First-principles data

| Compound | Case | Method | Remark | Initial-state In 1s binding-energy shift (relative to its element's mean in the defect-free film) [eV] | Initial-state In 1s binding-energy shift (relative to the same atom without the defect) [eV] |
|---|---|---|---|---|---|
| amorphous In-Zn mixed oxide with a molar In-to-Zn ratio of 5:1 | In atom (bonded to 6 O; 3.44 Å from the defect) at an O vacancy holding one H (charge +1; as H on metal; the missing O was bonded to 3 In and 1 Zn; nearest metals In at 2.1 Å, In at 2.2 Å, In at 2.6 Å, Zn at 3.3 Å and In at 3.4 Å) | r²SCAN | not checked against measurements; a learned potential made the glass; without the cell's charged background, about 0.2 eV higher per unit of positive charge; with the core hole its sign may differ | 0.21 | 0.04 |